| formula | case | method | remark | stable charge state at the VBM of 4H-SiC [e] | equilibrium defect charge with E_F aligned to the bottom of the conduction band of 4H-SiC [e] |
|---|---|---|---|---|---|
| interstitial O near the SiO2/4H-SiC interfaces on both polar faces | 7.2 Å into 4H-SiC from interface 1, Si face (0001) of 4H-SiC against SiO2, bonded to 1 C + 2 Si at charge +2 and to 4 Si at charge -2 | TASK | one site in one model; shallow levels aren't counted | 0.00 | -2 |